First-principles data

Compound, System, Theory, Remark, Result
amorphous InGaZnO4 (a-InGaZnO4), "Zn atom (bonded to 4 O; 2.34 Å from the defect) at an O vacancy holding one H (charge -1; as H on metal; the missing O was bonded to 1 In and 2 Ga; nearest metals Ga at 1.5 Å, Zn at 1.6 Å, Zn at 2.3 Å, Ga at 2.5 Å and Ga at 3.0 Å)", LAK on r2SCAN geometries, "such values missed their lab check; a learned potential made the glass; metals trap two of the electrons, and in HSE06 such forms are almost never as stable as charge +1; the sign means little, as η is near 1", quadrupole coupling C_Q of ⁶⁷Zn 30.5 MHz
amorphous oxide of In and Zn in the atomic ratio 1:3, "Zn atom (bonded to 4 O; 3.24 Å from the defect) at an O vacancy (charge 0; the missing O was bonded to 2 In and 2 Zn; nearest metals In at 1.4 Å, Zn at 2.1 Å, In at 2.7 Å, Zn at 3.2 Å and Zn at 3.3 Å)", DFT-r2SCAN, such values missed their lab check; a learned potential made the glass; includes a lasting rearrangement of the glass, quadrupole coupling C_Q of ⁶⁷Zn 15.1 MHz; field-gradient asymmetry η 0.43
"amorphous mixed oxide of indium, gallium and zinc in the atomic proportions 1:3:6", "Zn atom (bonded to 4 O at 1.93 to 2.02 Å), defect-free, quenched sample 4", r2SCAN with semicore states, such values missed their lab check; a learned potential made the glass, quadrupole coupling C_Q of ⁶⁷Zn 19.9 MHz
"amorphous mixed oxide of indium, gallium and zinc in the atomic proportions 1:1:2", "Zn atom (bonded to 4 O; 3.15 Å from the defect) at an O vacancy holding one H (charge +1; as H on metal; the missing O was bonded to 1 In, 1 Ga and 2 Zn; nearest metals Zn at 1.6 Å, In at 2.0 Å, Ga at 2.5 Å, Zn at 3.1 Å and Zn at 3.3 Å)", DFT-r2SCAN, such values missed their lab check; a learned potential made the glass; includes a lasting rearrangement of the glass, quadrupole coupling C_Q of ⁶⁷Zn -11.4 MHz; field-gradient asymmetry η 0.76
"amorphous mixed oxide of indium, gallium and zinc in the atomic proportions 1:1:4", "Zn atom (bonded to 4 O; to 5 O without the defect; 2.49 Å from the defect) at an O vacancy holding one H (charge +1; as H on metal; the missing O was bonded to 1 Ga and 3 Zn; nearest metals Ga at 1.7 Å, Zn at 1.9 Å, Zn at 2.5 Å, Zn at 2.6 Å and Zn at 3.2 Å)", LAK on r2SCAN geometries, such values missed their lab check; a learned potential made the glass; includes a lasting rearrangement of the glass, quadrupole coupling C_Q of ⁶⁷Zn 24.8 MHz
amorphous oxide of Ga and Zn in the atomic ratio 2:1, "Zn atom (bonded to 4 O; 2.50 Å from the defect) at an O vacancy holding two H (charge +2; as one H on metal and a hydroxyl; the missing O was bonded to 3 Ga; nearest metals Ga at 1.6 Å, Ga at 2.0 Å, Ga at 2.3 Å, Zn at 3.1 Å and Ga at 3.2 Å)", DFT-r2SCAN, such values missed their lab check; a learned potential made the glass, quadrupole coupling C_Q of ⁶⁷Zn 32.5 MHz; field-gradient asymmetry η 0.77
amorphous In-Ga-Zn oxide (In:Ga:Zn = 1:3:2), "Zn atom (bonded to 3 O; to 4 O without the defect; 1.45 Å from the defect) at an O vacancy (charge 0; the missing O was bonded to 1 In, 1 Ga and 2 Zn; nearest metals Ga at 1.4 Å, Zn at 1.4 Å, In at 2.5 Å, Zn at 2.7 Å and Zn at 3.4 Å)", DFT-r2SCAN, such values missed their lab check; a learned potential made the glass, quadrupole coupling C_Q of ⁶⁷Zn 12.0 MHz; field-gradient asymmetry η 0.68
"amorphous mixed oxide of indium, gallium and zinc in the atomic proportions 5:1:6", "Zn atom (bonded to 4 O; to 5 O without the defect; 2.34 Å from the defect) at an O vacancy (charge 0; the missing O was bonded to 2 In and 2 Zn; nearest metals Zn at 2.1 Å, In at 2.3 Å, Zn at 2.3 Å, In at 2.5 Å and Zn at 2.9 Å)", LAK on r2SCAN geometries, such values missed their lab check; a learned potential made the glass; it may ionize in a larger cell, quadrupole coupling C_Q of ⁶⁷Zn 46.4 MHz
amorphous oxide of In and Zn in the atomic ratio 1:1, "Zn atom (neighbours O at 1.90, 1.93, 1.94 and 2.05 Å; nearest metal Zn at 2.81 Å; 3.14 Å from the defect) at interstitial H (charge +1; as a hydroxyl; nearest metals Zn at 2.3 Å, Zn at 2.5 Å, In at 2.7 Å, Zn at 2.7 Å and In at 2.9 Å)", LAK on r2SCAN geometries, such values missed their lab check; a learned potential made the glass; includes a lasting rearrangement of the glass, quadrupole coupling C_Q of ⁶⁷Zn 27.3 MHz; field-gradient asymmetry η 0.58